{"compound": "gaseous GaMeCl⁺", "system": "singlet, cation of: chloro(methyl)gallium", "method": "ωB97X-D3(BJ)", "gallium–carbon distance [Å]": 1.906, "gallium–chlorine distance [Å]": 2.032, "carbon–gallium–chlorine angle [degrees]": 180}